Simulation summary

compound; space group; system; functional; result
AlInP2; Pmm2; neutral Va(P) (site 3 of 6), 24 atoms/cell; r²SCAN; "average outward displacement of the defect's nearest neighbors -0.139 Å; maximum host-atom displacement Δr_max 0.668 Å"
AuIn3Sr2; Cm; -; r²SCAN; volume 28 Å^3/atom
C6CuFeK2N6; P-1; neutral Va(K), 32 atoms/cell; GGA-PBEsol; "average outward displacement of the defect's nearest neighbors 0.139 Å; maximum host-atom displacement Δr_max 0.686 Å"
Zr5Ti3Pd2Au2; Imm2; -; PET-OMat-S (machine-learned potential); "Hill-averaged shear modulus G_H 31.97 GPa; Hill-averaged Young's modulus 87.99 GPa; frequency of the highest optical mode at Γ in the computed cell 237.8 cm^-1; excess enthalpy over a mechanical mixture of P4/mmm Zr4PdAu and P4/mmm Ti4PdAu 27.86 meV/atom; ν (Hill average) 0.376; aggregate compressional wave velocity V_P 4.318 km/s"